{"formula": "La3SiN4F", "sg": "Pnma, orthorhombic", "xc": "r2SCANh", "magnetization M [Bohr magnetons per atom]": 0.00}
{"formula": "W2Al", "sg": "I4/mmm, tetragonal", "xc": "r2SCAN meta-GGA", "volume per atom [A^3/atom]": 15.6}
{"formula": "AgScP2Se6", "sg": "P-31c, trigonal", "xc": "r2SCAN+rVV10", "magnetization M [Bohr magnetons per atom]": 0.00}
{"formula": "LiMoOBr2F3", "sg": "P-1, triclinic", "xc": "rev-vdW-DF2", "magnetization M [Bohr magnetons per atom]": 0.00}
{"formula": "AlGe2Si2As(01-13) surface", "sg": "P3m1, trigonal", "xc": "r2SCAN meta-GGA", "remark": "may be polar", "surface formation energy [J/m²]": 1.37}
{"formula": "GaAlTeO6", "sg": "Cmmm, orthorhombic", "xc": "r2SCAN meta-GGA", "r2SCAN Boltzmann-transport lattice thermal conductivity κl along the best-conducting direction at 300 K [W m⁻¹ K⁻¹]": 26.98}
{"formula": "ordered Hg0.5Cd0.5As2", "sg": "F222, orthorhombic", "xc": "r2SCAN+rVV10", "magnetization M [Bohr magnetons per atom]": 0.00}
{"formula": "Na4F", "sg": "R-3m, rhombohedral", "xc": "r2SCAN meta-GGA", "volumetric mass density [g/cm³]": 1.42, "formation energy ΔEcp relative to the most competing phases [meV atom⁻¹]": 89, "cohesion energy [eV per atom]": 2.13, "total density of states (TDOS) at EF [per eV per atom]": 0.26}
{"formula": "Sn2Ge2SeS3", "sg": "Pm, monoclinic", "xc": "rev-vdW-DF2", "magnetization M [Bohr magnetons per atom]": 0.00}
{"formula": "Ti6Ru6AsP5", "sg": "P-62m, hexagonal", "xc": "r2SCAN meta-GGA", "volumetric mass density [g/cm³]": 7.46, "formation energy ΔEcp relative to the most competing phases [meV atom⁻¹]": 24, "cohesion energy [eV per atom]": 5.80, "total density of states (TDOS) at EF [per eV per atom]": 0.86}
{"formula": "GeSe (germanium(II) selenide)", "sg": "R-3m, rhombohedral", "xc": "r2SCAN+rVV10", "modulus of rigidity [GPa]": 22, "modulus of elasticity in tension [GPa]": 55}
{"formula": "RaSiO3", "sg": "Pnma, orthorhombic", "xc": "DD-r2SCANH with spin-orbit coupling", "calculated VBM–CBM gap [eV]": 7.34}
{"formula": "Ga2SbTe", "sg": "P-3m1, trigonal", "xc": "r2SCAN+rVV10", "volumetric mass density [g/cm³]": 5.45, "cohesion energy [eV per atom]": 3.11}
{"formula": "ScFe3Co4(321) surface", "sg": "Im-3m, cubic", "xc": "r2SCAN meta-GGA", "surface formation energy [J/m²]": 2.52}
{"formula": "BiSn2O6", "sg": "P42/mnm, tetragonal", "xc": "r2SCAN+rVV10, from the Fermi surface", "average plasma frequency ωp [eV]": 2.19}
{"formula": "Ga (elemental gallium)", "sg": "Pnnm, orthorhombic", "case": "(010) face", "experiment": "Ga (Cmce): mean surface energy 0.77 J/m² (293 K)", "xc": "r2SCAN meta-GGA", "surface formation energy [J/m²]": 0.51}